Simulation summary

optB88-vdW//rev-vdW-DF2 gives the reaction Ir(Cp)* + H* → Ir* + CpH* on Ir(211) (remark: this method puts whole depositions too far uphill) a reaction energy (each species adsorbed separately) of 0.20 eV.
r²SCAN+rVV10//rev-vdW-DF2 gives the decomposition of surface-bound CO$_{2}$ to surface-bound CO and oxygen adatom on Rh(211) (remark: not checked against measurements; the slab's lower magnetic state isn't used) a reaction energy (each species adsorbed separately) of -0.47 eV.
RPBE//rev-vdW-DF2 predicts that the dissociation of adsorbed AlI$_{3}$ into adsorbed AlI$_{2}$ and I on the Al/Sc-terminated Al$_{3}$Sc(111) surface (remark: this method puts whole depositions too far uphill) has a reaction energy (each species adsorbed separately) of -0.08 eV.
rev-vdW-DF2 predicts that Al(CH$_{3}$O)I$_{2}$* → AlI$_{2}$* + CH$_{3}$O* on Al-terminated Al$_{3}$Ta(110) (remark: this method puts whole depositions too far uphill) has a reaction energy (each species adsorbed separately) of 0.72 eV.
rev-vdW-DF2//r²SCAN+rVV10 gives the reaction F* + H2 → H* + HF on TiN(111) fully covered by F atoms sitting where the next N layer would be (in-plane cell area 0.93 nm²) (remark: not checked against measurements) a reaction energy (from the separated reactants to the separated products) of 1.50 eV.
rev-vdW-DF2 predicts that the reaction MoO2I2* + Al* → MoO2I* + AlI* on Mo(321) (remark: this method puts whole depositions too far uphill) has a reaction energy (each species adsorbed separately) of 0.18 eV.
optB88-vdW//rev-vdW-DF2 predicts that the SiFI₂* → SiI₂* + F* step on the Si-terminated PtSi(011) slab (axes b < a < c) (remark: not checked against measurements) has a reaction energy (each species adsorbed separately) of -0.39 eV.
HSE06-D3(BJ)//r²SCAN+rVV10 gives the reaction O-H* + Mo(NMe2)4 → O-Mo(NMe2)3* + HNMe2 (Mo(NMe2)4 = tetrakis(dimethylamido)molybdenum) at a full inhibitor layer of acetic acid (bound by AcOH + OH* → C2H3O2* + H2O; 3.4 per nm²), less one molecule per cell, on a-SiO$_{2}$ with an OH site density of 4.1 sites/nm² (in-plane cell area 1.45 nm²) (remark: not checked against measurements; one patch of a glass that a learned potential made; the slab has a lower form) a reaction energy (from the separated reactants to the adsorbed products) of -1.01 eV and a reaction energy (from the separated reactants to the separated products) of -0.37 eV.